Computed values

Crystal, Symmetry, System, Functional, Specific surface energy [J m⁻²]
RaBeSe2, "C2/c, no. 15", (22-1) surface, r²SCAN+rVV10, 0.5
CrB-type nickel monoboride, -, "(130) surface, treated as non-magnetic", DFT-PBE, 1.8
scandium monotelluride, "Fm-3m, no. 225", (100) surface, r²SCAN+rVV10, 0.4
Li2PdSb, "F-43m, no. 216", (111) surface, r²SCAN+rVV10, 0.8